We ran rev-vdW-DF2//r²SCAN+rVV10 on the reaction [C2H3O2]* + Ru(chd)(CO)3 → [C2H3O2]Ru(chd)(CO)2* + CO (Ru(chd)(CO)3 = tricarbonyl(1,3-cyclohexadiene)ruthenium) at a full inhibitor layer of acetic acid (bound by AcOH + OH* → C2H3O2* + H2O; 3.4 per nm²), less one molecule per cell, on amorphous SiO₂ surface with an OH density of 4.1 nm⁻² (in-plane cell area 1.45 nm²) (remark: not checked against measurements; from a constrained structure, not a true saddle; one patch of a glass that a learned potential made; the slab has a lower form) and found that its E_TS − E(separated reactants) is 1.16 eV and its transition-state energy relative to the adsorbed state is 1.73 eV.